DFT results

r2SCAN shifted to the HSE06 gap with spin–orbit coupling predicts that LiBaBiSe$_{3}$ [P2$_{1}$/m] has a refractive index at long wavelengths of 2.97, an electronic permittivity of 8.85, a refractive index at 589 nm of 3.70, a birefringence at long wavelengths of 0.183, a birefringence at 589 nm of 0.469 and an onset of direct absorption at 1 per μm of 1.56 eV.